First-principles data

Formula & Symmetry & System & Theory & Remark & Isotropic hyperfine coupling A$_{iso}$ of the ⁷³Ge nucleus [MHz] & Anisotropic ⁷³Ge hyperfine coupling constant b (A∥ = a + 2b) [MHz] \\
\hline
rutile germanium dioxide & No. 136 & palladium substitutional on germanium, charge -1, spin 1/2, about C2h symmetry, nucleus: Ge with 6 O at 1.87 to 1.92 Å, 3.42 Å from the atom with the most spin, mean of 2 alike & PBEsol on HSE06 geometries & the isotropic part lacks core polarization & -3.60 & -0.08 \\
diamond-cubic germanium & No. 227 & zinc interstitial defect, at the measured lattice, charge +1, spin 1/2, about Td symmetry, nucleus: Ge with 4 Ge at 2.44 to 2.45 Å, 4.71 Å from the atom with the most spin, mean of 12 alike & PBEsol on HSE06 geometries & probably depends on the cell's size; the isotropic part lacks core polarization & -3.19 & -0.32 \\
hexagonal lanthanum oxide & - & yttrium–germanium complex (Y$_{La}$–Ge$_{La}$), charge 0, spin 1/2, about Cs symmetry, nucleus: Ge with 4 O at 1.88 to 1.93 Å, part of the defect and with the most spin & HSE06 hybrid DFT & this charge is never the stable one; the isotropic part lacks core polarization & -706 & -12.8 \\
cubic diamond (carbon) & - & germanium-vacancy complex (Vac$_{C}$–Ge$_{C}$), charge -1, spin 1/2, about C2h symmetry, nucleus: Ge with 6 C at 2.00 to 2.02 Å, part of the defect, 2.02 Å from the atom with the most spin & r2SCAN on HSE06 geometries & the isotropic part lacks core polarization & 42.7 & -0.79 \\
cubic yttrium oxide & - & hydrogen–germanium complex (H$_{i}$–Ge$_{Y}$), charge +1, spin 1/2, on the Y site with 6 O at a mean 2.28 Å, about C1 symmetry, nucleus: Ge with 3 O at 1.81 to 1.85 Å, part of the defect and with the most spin & HSE06 hybrid DFT & this charge is never the stable one; the isotropic part lacks core polarization & -607 & -18.2 \\
alpha-Al2O3 & R-3c & C on Al's site next to Ge on Al's site, charge +1, spin 1/2, about C3 symmetry, nucleus: Ge with 6 O at 1.85 to 1.93 Å, part of the defect, 3.6 Å from the atom with the most spin & r2SCAN on HSE06 geometries & the isotropic part lacks core polarization & -0.63 & -0.05 \\
wurtzite AlN & P63mc & Ge on Al's site next to Hf on Al's site, charge -1, spin 1/2, about Cs symmetry, nucleus: Ge with 3 N at 1.99 to 2.00 Å and 1 Hf at 2.59 Å, part of the defect, 2.59 Å from the atom with the most spin & PBEsol on HSE06 geometries & the isotropic part lacks core polarization & 51.7 & -5.63 \\
zinc-blende SiGe & F-43m & Pt on Si's site, an ordered alloy, charge +1, spin 1/2, about C3v symmetry, nucleus: Ge with 3 Si at 2.39 to 2.40 Å and 1 Pt at 2.42 Å, 2.42 Å from the atom with the most spin & DD-PBE0 on HSE06 geometries & sensitive to the k-mesh; the isotropic part lacks core polarization & -31.1 & -10.1 \\
α-quartz silica & No. 154 & tin–germanium complex (Sn$_{Si}$–Ge$_{Si}$), charge -1, spin 1/2, about C1 symmetry, nucleus: Ge with 4 O at 1.71 to 1.75 Å, part of the defect, 3.0 Å from the atom with the most spin & PBEsol on HSE06 geometries & a lower, rearranged state exists; the isotropic part lacks core polarization & -5.58 & 0.14 \\
monoclinic zirconia & - & germanium–carbon complex (Ge$_{Zr}$–C$_{O}$), charge +1, spin 1/2, on the O site with 4 Zr at a mean 2.21 Å, about C1 symmetry, nucleus: Ge with 3 O at 1.78 to 1.81 Å and 1 C at 1.90 Å, part of the defect, 1.9 Å from the atom with the most spin & DD-PBE0 on HSE06 geometries & this charge is never the stable one; the isotropic part lacks core polarization & 28.0 & -1.36 \\